compound  space group  functional  bulk modulus [GPa]
cubic intermetallic HfZrCo4  F-43m, cubic  DFT-PBEsol  214
triclinic Ag2Cs2HfS3Se  P1, triclinic  DFT-PBEsol  26
monoclinic CdCl2FTl  P21/m, monoclinic  r²SCAN+rVV10  20
orthorhombic intermetallic Ta3Nb2Mo  Cmmm, orthorhombic  MACE-MPA-0 (machine-learned potential)  199
orthorhombic As2Ga3InPSb  Pmm2, orthorhombic  DFT-PBEsol  63
HfTi2Fe6Sn3  Immm  PET-OMat-S (machine-learned potential)  176
orthorhombic tin silicide SnSi11  Pmm2, orthorhombic  DFT (r2SCAN)  91
K2Na2Cd4BiAs3  I4mm  DFT-PBEsol  27
tetragonal CaCu2S4Si  I-42m, tetragonal  DFT-PBEsol  68
TiPt5P  P4/mmm  MACE-MPA-0 (machine-learned potential)  205
CsKLi2Sn2S4  Cm  DFT-PBEsol  17
Sc8Zr2LiZn  I4/mmm  MACE-MPA-0 (machine-learned potential)  50
tetragonal titanium chromium nitride TiCrN  P4/nmm, tetragonal  hybrid DFT (HSE06)  293
monoclinic strontium gallium oxide SrGa2O4  P21, monoclinic  hybrid DFT (HSE06)  68
hexagonal C2SiV2W  P63/mmc, hexagonal  DFT-PBEsol  251
cubic magnesium gallium nitride Mg3GaN  Pm-3m, cubic  DFT-PBEsol  78
orthorhombic intermetallic MoAu3  Pmmn, orthorhombic  DFT-PBEsol  201
orthorhombic intermetallic Mo2Ru3Ag3  Amm2, orthorhombic  DFT-PBEsol  197
monoclinic CdMg4S2Te3  Cm, monoclinic  PET-OMAD-S+D3(BJ) (machine-learned potential)  46
trigonal intermetallic SrYPt2Ga2  P-3m1, trigonal  hybrid DFT (HSE06)  79
tetragonal intermetallic Ti2MoGa  P4/mmm, tetragonal  DFT-PBEsol  154
rhombohedral tantalum tungsten nitride TaW2N3  R32, rhombohedral  PET-OMAD-S (machine-learned potential)  350
GdSbO4  P2/c  DFT (r2SCAN)  132
trigonal titanium tin oxide Ti6Sn2O  P-3m1, trigonal  DFT-PBEsol  139
cubic Ba3O5Si  P-43m, cubic  MACE-MPA-0 (machine-learned potential)  70
trigonal intermetallic Nb4V2Mo3  P-3m1, trigonal  DFT-PBEsol  216
tetragonal intermetallic KSr2Ca3  P4/mmm, tetragonal  DFT-PBEsol  12
TaMoAs2  Imm2  DFT-PBEsol  197
orthorhombic intermetallic Y3Ag2  Cmmm, orthorhombic  DFT-PBEsol  57
Sr2AuCu  Fm-3m  hybrid DFT (HSE06)  31
TaNb5N6  P-6m2  MACE-MPA-0 (machine-learned potential)  348
orthorhombic GeSc2SiTi2  Imma, orthorhombic  PET-OMat-S (machine-learned potential)  95